Calculations on SiH2Cl2/a-Al2O3, clean amorphous surface (coverage 0.90 per nm², intact) with r2SCAN+rVV10 (remark: one small patch, and a learned potential made the glass; at best metastable, as a reacted form is lower in r2SCAN+rVV10) yield a shortest bond from adsorbate Cl to surface Al of 2.48 Å, a largest adsorption-induced change in Si-Cl bond length of 0.069 Å and a largest adsorption-induced change in Si-H bond length of -0.008 Å.